DFT results

| formula | space group | system | method | remark | ΔE_sub [eV] |
|---|---|---|---|---|---|
| PtAg3 | Pm-3m | Ni substituting for Ag, 1 in 24 | r2SCAN meta-GGA | - | 0.68 |
| Fe6CoSi | P4/mmm | Sb substituting for Si, 1 in 4 | DFT (PBEsol) | - | 2.03 |
| ZnNi₄U | F4̄3m | Lu_U defect, 1-in-4 replacement | PBEsol+SOC | - | -0.87 |
| Al₃NiTa₂ | R3̄m | In_Al defect, 1-in-12 replacement | r2SCAN meta-GGA | - | 1.64 |
| minium (Pb₃O₄) | - | P_Pb defect (3-fold site), 1-in-12 replacement | AM05 | doubtful: it includes the strain energy of another functional's geometry | -0.86 |
| Ga₄ZnIr₃Ca₂ | P4̄m2 | Hg_Ga defect (site 2 of 3), 1-in-16 replacement | DFT (PBEsol) | - | 1.65 |
| Co₂MnGe | Fm3̄m | Be_Mn defect, 1-in-8 replacement | r2SCAN meta-GGA | - | 0.92 |
| Au₂Ti | I4/mmm | Ta_Ti defect, 1-in-9 replacement | DFT (PBEsol) | - | 1.32 |
| GaAgLa₆ | C2/m | Cu_Ag defect, 1-in-4 replacement | rev-vdW-DF2 | doubtful: it includes the strain energy of another functional's geometry | 0.30 |
| LaIr2SnGe | P4/nmm | In substituting for Ge, 1 in 8 | optB88-vdW | doubtful: it includes the strain energy of another functional's geometry | 0.72 |
| LiAlP2S6 | - | Pb substituting for P in a sheet, 1 in 8 | SevenNet-l3i5+D3(BJ) (machine-learned potential) | - | 2.47 |
| Ta2GaC MAX phase | P63/mmc | Pb substituting for Ta, 1 in 16 | OFR2 | doubtful: it includes the strain energy of another functional's geometry | 4.96 |